Simulation summary

Crystal  Space group  Method  Bulk modulus K [GPa]
Ge2TeS  R3m  r2SCAN+rVV10  39
LiSr2Ge3  Fmmm  DFT-r2SCAN  44
brannerite-type cadmium metavanadate  C2/m  DFT-r2SCAN  84
KPrSiSe4  P2_1  DFT-r2SCAN  22
LaB5C  P4mm  DFT-r2SCAN  198
Sr2As2S5  Pca21  r2SCAN+rVV10  35
GeTa3Te6  Pnma  r2SCAN+rVV10  39
Hf8RuTe6  Pmmn  DFT-r2SCAN  65
Hg4SeS3  C2  DFT-r2SCAN  17
Li10BaMg2  Fmmm  r2SCAN+rVV10  15
Dy4Pd3AgBi4  P-43m  DFT-r2SCAN  81
Ca2Pd2Bi  Fdd2  DFT-r2SCAN  59